Simulation summary

- single H₂ molecule on suspended graphene with a one-ring hexavacancy whose 6 edge carbons are substituted by nitrogen: RPBE-D3(0) on r²SCAN+rVV10 geometries (remark: r2SCAN+rVV10 missed its lab check on the few such cases measured; one such state, which may not be the lowest) energy relative to the free gas (dissociated and chemisorbed) -1.56 eV
- one H2O molecule on free-standing monolayer h-BN with a divacancy: r²SCAN+rVV10 (remark: r2SCAN+rVV10 missed its lab check on the few such cases measured; bonds of the sheet break open; one such state, which may not be the lowest) energy relative to the free gas (dissociated and chemisorbed) -9.60 eV